crystal	symmetry	case	theory	remark	result
lanthanum palladium oxide (La4PdO7)	C2/m	(20-1) facet, O termination above La, from the bulk band edges	HSE06	-	CBM depth below vacuum 3.1 eV
Nb0.278Ta0.722Si2	P6_222	random substitutional alloy	r2SCAN	-	formation enthalpy -0.5 eV/atom
Br1 Gd1 H2	R-3m	-	r²SCAN+rVV10	-	average volume per atom 16 Å³/atom
indium molybdenum oxide (In2MoO6)	P4_2/mnm	Mo-on-In antisite defect (Mo_In)	r²SCAN with HSE06 band edges	further charges may be stable; Its formation energy is below zero at every Fermi level, so either the crystal takes up this defect in bulk, or a competing phase that would limit it isn't listed	unpaired electron count at charge +3 0.00; unpaired electron count at charge +2 1
cobalt zirconium sulfide (CoZr2S4)	Cm	(100) facet, Co termination above Co and 4 S, from the bulk band edges	r2SCAN	-	CBM depth below vacuum 4.3 eV
Ba1 Mn1 O6 Sr1 W1(100) surface	F-43m	MnWO4 termination above O, from the bulk band edges	r²SCAN+U	-	CBM depth below vacuum 2.9 eV
NiS6F2	C2/m	(010) surface, ending in F over 2 S	r²SCAN+rVV10	-	surface energy per unit area 0.2 J m-2
lanthanum gold silicide (LaAu2Si2)	I4/mmm	(103) facet, Au termination above Si	r2SCAN	-	surface relaxation Δz of the outer Au atoms (relative to the slab center, outward positive) -0.30 Å
YCuW2O8	P-1	N on O's site, site 2i at 0.46 0.3 0.52	r²SCAN with HSE06 band edges	further charges may be stable	E_ZPL (electron capture, initial charge 0) 1.78 eV; relaxation energy E_rel (electron capture, initial charge 0) 0.42 eV; ⟨ħω⟩ (e⁻ capture, initial q = 0) 65 meV; Huang–Rhys factor S (lower bound, electron capture, q = 0) 6.5; configuration-coordinate crossing-point barrier for electron capture by the 0 charge state 1.11 eV; Eem (radiative e⁻ capture, initial charge 0) 1.36 eV
sodium phosphide (NaP15)	P-1	As at the P position (As_P), Wyckoff position 2i (0.11, 0.91, 0.35), at the chemical potential limit that most favours the defect	r²SCAN+rVV10 with HSE06 band edges	-	ΔHf (EF = E_VBM + Eg/2) 0.04 eV
Cu2 Mg1 S4 Si1(010) surface	Pmn2_1	2 S termination above 2 Cu, from the bulk band edges	HSE06	-	CBM depth below vacuum 2.9 eV
bcc Ba(100) surface	-	half a layer of Ba termination above Ba	r2SCAN	-	surface energy per unit area 0.4 J m-2
Fe7Al2	P-3m1	(10-10) surface, ending in half a plane of Fe over Fe2Al	r2SCAN	-	vacuum work function 4.3 eV
nickel aluminum selenide (Ni5AlSe2)	I4/mmm	-	r²SCAN+rVV10	-	layer strain upon isolation from the bulk -0.4 %; repeat distance per layer in the bulk 9.15 Å; shortest interlayer contact 3.68 Å
SrZnV2O7	P21/c	(10-2) surface, ending in O over O and O, from the bulk band edges	HSE06	-	ionization potential (IP) 8.5 eV
hafnium zirconium oxide (HfZrO4)	Pc	complex of Ga at the Hf position and a vacant O site (Ga_Hf–Va_O), ordered arrangement of the alloy atoms	r2SCAN	-	E_bind ((Ga_Hf–Va_O)⁺² from Ga_Hf⁰ + Va_O⁺², positive if bound) 0.77 eV; E_bind ((Ga_Hf–Va_O)⁺¹ from Ga_Hf⁻¹ + Va_O⁺², positive if bound) 1.13 eV; E_bind ((Ga_Hf–Va_O)⁻¹ from Ga_Hf⁻¹ + Va_O⁰, positive if bound) 1.26 eV; E_bind ((Ga_Hf–Va_O)⁻² from Ga_Hf⁻¹ + Va_O⁻¹, positive if bound) 1.25 eV; E_bind ((Ga_Hf–Va_O)⁻³ from Ga_Hf⁻¹ + Va_O⁻², positive if bound) 1.36 eV
marokite (CaMn2O4)	-	(100) facet, Ca termination above O and Mn2O3	r²SCAN+U	-	local moment on the manganese atoms nearest the surface 3.22 Bohr magnetons
Al2 Cu1 F2 O7 Si2(010) surface	Pnma	F termination above Al, from the bulk band edges	r2SCAN	-	CBM depth below vacuum 7.3 eV
AgBSe2	I-42d	(110) surface, ending in Se over AgB, from the bulk band edges	r2SCAN	-	CBM depth below vacuum 3.2 eV
orthorhombic SrPbO3	Pnma	(010) surface, ending in O over Pb, from the bulk band edges	r2SCAN	-	CBM depth below vacuum 5.2 eV
NaPr2OsO6	P21/c	(010) surface, ending in O over O	r2SCAN	-	surface energy per unit area 1.4 J m-2
Cd4 Se3 Te1	R3m	Li at the Cd position (Li_Cd), on the 3a site, fractional coordinates 0, 0, 0.75	DD-RSH-CAM	-	acceptor ionization energy (0/-1) 0.09 eV; transition level ε(0/-1) measured down from the CBM 1.23 eV
yttrium molybdenum nitride (YMoN3)	C2/c	(010) facet, 2 N termination above Y	r2SCAN	-	surface relaxation Δz of the outer N atoms (relative to the slab center, outward positive) -0.23 Å
calcium copper iridium oxide (Ca3CuIrO6)	C2/c	(110) facet, CaO termination above O, from the bulk band edges	r2SCAN	-	CBM depth below vacuum 3.5 eV
Al1 B1 Cu2 Se4	I-4	vacant Se site (Va_Se)	r²SCAN with HSE06 band edges	-	unpaired electron count at charge +2 0.00; unpaired electron count at charge 0 0.00; unpaired electron count at charge -1 1; unpaired electron count at charge -2 0.00
LaTa3O9	Pnma	Pm on La's site, in the growth that favours it most	r²SCAN with HSE06 band edges	further charges may be stable	ΔHf (EF = E_VBM + Eg/2) 0.14 eV
cobalt chromium oxide (CoCrO4)	Cmcm	(011) facet, 4 O termination above Cr	r²SCAN+U	-	computed Eg,surf 1.65 eV
beta-Ga2O3	C2/m	Ge on Ga's site next to Ge on Ga's site	PBE0	-	E_bind ((Ge_Ga–Ge_Ga)⁺² from Ge_Ga⁺¹ + Ge_Ga⁺¹, positive if bound) -0.34 eV
D023-ZrGa3	I4/mmm	(101) surface, ending in Ga over Ga, Ga and Zr and, on the other side, ending in Ga over Ga and Zr	r2SCAN	-	averaged surface energy E_surf 1.37 J m-2; mean direction-averaged surface stress (tensile positive) 1.6 N/m
cotunnite-type CaF2	-	interstitial Li (Li_i)	HSE06	further charges may be stable	transition level ε(+1/0) measured from the VBM 9.35 eV; donor ionization energy (+1/0) 0.67 eV
Cd0.244Pb0.756S	Fm-3m	random substitutional alloy	r²SCAN+rVV10	-	formation enthalpy -0.7 eV/atom
Ag1 Ca1 Sb1 Te3	P2_1/m	Dy at the Ca position (Dy_Ca)	DD-RSH-CAM	4f levels left out	transition level ε(+1/-1) measured from the VBM 0.93 eV; transition level ε(+1/-1) measured down from the CBM 0.30 eV